Crystal & Symmetry & System & Functional & Result \\
\hline
C54-TiSi₂ & - & substitutional tin impurity at the silicon site, biaxial ε∥ = -3% on (010), 25% Sn & DFT (PBE) & a 4.663 Å; unit-cell edge length b 8.302 Å; c lattice constant 9.113 Å; mean distance between the dopant and its 10 nearest neighbours 2.745 Å; ΔV_atom/V_atom 9.596 % \\
ZnSiO₃ & No. 44 & neutral silicon vacancy (site 2 of 2), 30-atom host supercell, chemical potentials taken from the elemental phases & DFT (PBEsol) & defect formation energy 12.62 eV \\